rev-vdW-DF2 gives CH2CH* on Si/Ti-terminated Ti5Si3(0001) (remark: the program warned about an electronic state; some starts fell apart, so it may be short-lived) a shortest bond from adsorbate C to surface Ti of 2.08 Å, a shortest bond from adsorbate C to surface Si of 2.25 Å, a shortest bond from adsorbate H to surface Ti of 2.00 Å, a longest C-H bond length within the adsorbate of 1.16 Å and a C-C bond length within the adsorbate of 1.46 Å.